DFT results

Formula  Space group  Case  Theory  Remark  Result
Ag1 Nb1 O3  R-3c, No. 167  -  RPBE  doubtful: it includes the strain energy of another functional's geometry  E_f -1.38 eV atom⁻¹
B2 Co1 Ni1(100)  C2/m, No. 12  thickness t = 7.2 Å  PET-OMAD-S (machine-learned potential)  -  E_surf 2.40 J m-2
TaNbW3  I4mm  (110) surface, 4.6 Å film  PBE  -  WF 4.53 eV
Ga3 Te4  Fd-3m, No. 227  zinc-on-gallium substitution (Zn_Ga) (4-fold site), doped with 16.7% zinc  r2SCAN  -  density of states N(E) averaged over approximately EF ± 0.4 eV 0.204 states/eV per atom